Computed values

At the r2SCAN level, YCu2Ga2 [I4/mmm] shows a DOS within ~0.4 eV of EF of 0.447 states/eV per atom.
According to r2SCAN+D3(BJ)-ATM, a neutral interstitial carbon atom in Zr8NO3 [C2/m] (36-atom cell) has a DOS within ~0.4 eV of EF of 0.386 states/eV per atom.
At the SOGGA11 level, a neutral interstitial boron atom in La2Pd6Zn [P-3m1] (27-atom cell) shows a DOS within ~0.4 eV of EF of 0.328 states/eV per atom.
At the r2SCAN+D3(BJ) level, rhodium replacing tantalum in tantalum disulphide (TaS2) [R-3m] (1 in 8) shows a DOS within ~0.4 eV of EF of 0.403 states/eV per atom.